The reaction O-Al(OMe)2* + H2O → O-Al(OH)(OMe)* + MeOH (co-reactant's ligand exchange; following O-H* + Al(OMe)3 → O-Al(OMe)2* + MeOH; the grafted Al is bonded to one O and one OH of the surface) on α-cristobalite SiO₂(101) with a single-silanol surface concentration of 4.9 × 10¹⁴ cm⁻² (in-plane supercell area of 1.63 nm²) was studied in RPBE//r²SCAN+rVV10 (remark: not checked against measurements), where its E(pre-reaction complex) − E(surface) − E(gas-phase reactant) equals -0.58 eV, its overall reaction energy ΔE (isolated reactants → isolated products) equals 0.70 eV, its E_rxn at the preferred site among those considered (non-interacting reactants to non-interacting products) equals -0.08 eV, its reaction energy ΔE from non-interacting reactants to adsorbed products, desorption not included equals -0.46 eV and its energy cost of releasing the product molecule from the surface into the gas phase equals 1.16 eV.